Simulation summary

Within r²SCAN+rVV10, the band of the torsion of OH bonded to Si (mixed with the N-C stretch of CH3 bonded to N; rock of CH3 bonded to C; one mode per cell) at the reacting site after the step O-H* + Hf(NEtMe)4 → O-Hf(NEtMe)3* + HNEtMe on α-cristobalite SiO2(101) surface with 4.9 single silanol groups per nm² (in-plane cell area of 1.6 nm²) (remark: such values missed their lab check in r2SCAN+rVV10; the product may have lower forms) is found to have a harmonic wavenumber of 1000 cm-1.

Within PBEsol, the band of the Si-H stretch of SiH bonded to three Si (one mode per cell) at the reacting site after the step PH3(g) → PH2* + H* (at the two atoms of one dimer (bare Si and bare Si)) on clean, 2×1-reconstructed (001) face of silicon (in-plane cell area of 2.4 nm²) (remark: the product may have lower forms) is found to have a harmonic wavenumber of 2100 cm-1.

The band of the Hf-Cl stretch of Cl bonded to Hf (mixed with the skeletal bend at Hf bonded to three Cl and three O; skeletal bend at Hf bonded to Cl and six O; one mode per cell) at the reacting site before the step O-H* + O-HfCl3* → (O)2HfCl2* + HCl (earlier: HfCl4 binds at O-H and loses Cl as HCl) on hydroxylated monoclinic HfO2(-111), with 2.3 terminal OH and 2.3 bridging OH per nm² (1.3 nm² cell) was studied in r²SCAN+rVV10 (remark: such values missed their lab check in r2SCAN+rVV10; less sure, as it couples to atoms that were held), where its harmonic wavenumber equals 360 cm-1 and its harmonic wavenumber with D in place of H equals 358 cm-1.

Within r²SCAN+rVV10, a gain peak (mostly the Ge-H stretch of GeH bonded to three Ge) in the infrared difference spectrum (after less before, reacting groups only, field normal to the surface, 20 cm-1 line width) of the step SiH3CH3(g) → SiH2CH3* + H* (at two bonded surface atoms (bare Ge and bare Ge)) on Ge(110) slab with H atoms on the remaining surface sites (in-plane cell area of 1.4 nm²) (remark: the product may have lower forms) is found to have a harmonic wavenumber of 2038 cm-1.

Within RPBE at r²SCAN's lattice, C on Si's site next to interstitial H in 4H-SiC in P63mc (4H polytype, charge 0, Cs symmetry, local vibrational mode: the 2nd highest of 5, a bend or wag of H across its bond to C) is found to have a harmonic wavenumber of 990 cm-1.

The band of the rock of CH3 bonded to Si (the highest in wavenumber of 3 such; 3 modes per cell) at the reacting site after the step SiMe3(NMe2) → SiMe3* + NMe2* on α-Al2O3(0001) surface without adsorbates (in-plane cell area of 1.4 nm²) was studied in r²SCAN+rVV10 (remark: such values missed their lab check in r2SCAN+rVV10; the product may have lower forms), where its harmonic wavenumber (intensity-weighted mean) equals 874 cm-1 and its harmonic wavenumber with D in place of H equals 738 cm-1.

Within PBEsol, the band of the antisymmetric N-H stretch of hydrogen-bonded NH2 bonded to Si (one mode per cell) at the reacting site after the step N-H* + HfCp(NMe2)3 → N-Hf(C5H5)(NMe2)2* + HNMe2 on β-Si3N4(0001) with 6.0 NH2/nm² and 6.0 NH/nm² (in-plane cell area of 1.5 nm²) (remark: such values missed their lab check in r2SCAN+rVV10; the product may have lower forms) is found to have a harmonic wavenumber of 3430 cm-1.